Simulation summary

VWCN (R3m, No. 160), +2% strain along [0001], no Poisson relaxation; LAK; density of states N(E) averaged over approximately E_F ± 0.2 eV 0.408 states/eV per atom; average Fermi velocity 4.771 10⁵ m/s
SrTl (Pm-3m), -1.2% biaxial strain in the (001) plane; r²SCAN; density of states N(E) averaged over approximately E_F ± 0.2 eV 0.512 states/eV per atom; average Fermi velocity 8.752 10⁵ m/s; elastic strain energy 1.940 meV atom⁻¹; ⟨σ_∥⟩ (tension positive) -0.659 GPa
TiTaGe2 (Pmm2, No. 25), +1.2% (001) biaxial strain; r²SCAN; density of states N(E) averaged over approximately E_F ± 0.2 eV 0.410 states/eV per atom; average Fermi velocity 6.697 10⁵ m/s
Ag2HfMoF12 (Cmmm, No. 65), under 6 GPa; rev-vdW-DF2 (remark: doubtful); unit-cell parameter b 6.757 Å; relative volume change -16.19 %